First-principles data

## Br<sub>2</sub>ClP<sub>3</sub>Zn<sub>6</sub> (P31m)
r²SCAN+D4+SOC results
energy of mixing from Zn2PBr and Zn2PCl in the P3m1 structure: -0.416 meV/atom